one adsorbed Si atom on an Zn(0001) substrate
functional: DFT (PBEsol)
remark: not checked against measurements
adsorption energy from the free atom (negative if bound): -3.459 eV

lone W adatom on the Mg-alloyed Al(111) surface, with Mg in 25% of top-layer sites
functional: DFT (PBEsol)
remark: the same calculation in r2SCAN+rVV10 missed its lab check on metal adatoms; the adatom is metastable, as it's lower once it enters or rearranges the surface; functionals disagree on its spin; the added element's arrangement is assumed
adsorption energy from the free atom (negative if bound): -4.976 eV

a single Ti adatom on bare WC(0001), ending in W
functional: rev-vdW-DF2
remark: the same calculation in r2SCAN+rVV10 missed its lab check on metal adatoms
adsorption energy from the free atom (negative if bound): -4.820 eV

a single Na adatom on θ-TaN(0001), with a full layer of NH in the places of the next N
functional: RPBE
remark: the same calculation in r2SCAN+rVV10 missed its lab check on metal adatoms; an idealized termination
adsorption energy from the free atom (negative if bound): -0.959 eV

a single F adatom on bare ZrN(100)
functional: RPBE
remark: not checked against measurements; the program warned about an electronic state
adsorption energy from the free atom (negative if bound): -5.801 eV

single Sb atom adsorbed on the bare (001) surface of W2N in the tetragonal β-Mo2N structure
functional: r²SCAN+rVV10
remark: not checked against measurements; the slab's magnetism may be an artefact; the surface is metastable, as it has a lower form
adsorption energy from the free atom (negative if bound): -5.112 eV

lone Co adatom on the Pb-alloyed Ru(0001) surface, with Pb in 25% of top-layer sites
functional: RPBE
remark: the same calculation in r2SCAN+rVV10 missed its lab check on metal adatoms; the adatom is metastable, as it's lower once it enters or rearranges the surface; the added element's arrangement is assumed
adsorption energy from the free atom (negative if bound): -3.250 eV

Sb_1 on clean AlN(10-10)
functional: DFT (PBEsol)
remark: not checked against measurements
adsorption energy from the free atom (negative if bound): -2.432 eV

one adsorbed Bi atom on an Ta(100) substrate
functional: DFT (PBEsol)
remark: the same calculation in r2SCAN+rVV10 missed its lab check on metal adatoms
adsorption energy from the free atom (negative if bound): -5.200 eV

one Co adatom on 0.25 ML S/Cu(100)
functional: DFT (PBEsol)
remark: the same calculation in r2SCAN+rVV10 missed its lab check on metal adatoms; the added element's arrangement is assumed
adsorption energy from the free atom (negative if bound): -4.387 eV

adsorbed Y monomer on TiN(111) with a full NH overlayer that continues the N sublattice
functional: rev-vdW-DF2
remark: the same calculation in r2SCAN+rVV10 missed its lab check on metal adatoms; it has partly or wholly broken a bond of the surface; an idealized termination
adsorption energy from the free atom (negative if bound): -5.445 eV

single-atom V on monolayer h-BN
functional: HSE06+D3(BJ)//r²SCAN+rVV10
remark: the same calculation in r2SCAN+rVV10 missed its lab check on metal adatoms
adsorption energy from the free atom (negative if bound): -0.539 eV